DFT results

Within r2SCAN, Nb2Ni3Ir3 (space group Pmmm) is found to have a states at the Fermi level per eV per atom of its element (Nb 4d) of 0.19, a states at the Fermi level per eV per atom of its element (Ni 3d) of 0.45 and a states at the Fermi level per eV per atom of its element (Ir 5d) of 0.46.
WRu$_{3}$ (space group I4/mmm, no. 139) was studied in r2SCAN, where its mean Bader basin volume (W) equals 13.3 Å³ and its mean Bader basin volume (Ru) equals 14.4 Å³.
MgNiIn (space group P21/m) was studied in r2SCAN, where its nearest neighbours (Ni–In) equals 2.53 Å and its nearest neighbours (Mg–Ni) equals 2.62 Å.
KCu$_{3}$F$_{9}$ (space group Amm2, no. 38) was studied in r2SCAN, where its electrons per atom (filled shells, K 3p) equals 6.0, its band centre from the Fermi level (filled shells, K 3p) equals -11.80 eV, its electrons per atom (filled shells, Cu 3d) equals 8.8, its band centre from the Fermi level (filled shells, Cu 3d) equals -3.72 eV, its electrons per atom (filled shells, F 2p) equals 5.7 and its band centre from the Fermi level (filled shells, F 2p) equals -3.59 eV.